DFT results

Task: estimate the PET-OMAD-S (machine-learned potential) result for cubic ordered Sc₀.₇₅Al₀.₂₅N (No. 221).
Answer: B_0 214 GPa